Computed values

monoclinic hafnia, Mo$_{\mathrm{i}}$ defect, charge -1, spin 1/2, about C1 symmetry, nucleus: Hf with 7 O at 2.04 to 2.25 Å, 5.28 Å from the atom with the most spin / r2SCAN on HSE06 geometries (remark: hardly checked against measurements for such a metal; the isotropic part lacks core polarization) / A$_{iso}$(¹⁷⁷Hf): 5.67 MHz / ¹⁷⁷Hf anisotropic hyperfine parameter b (A∥ = a + 2b): 0.63 MHz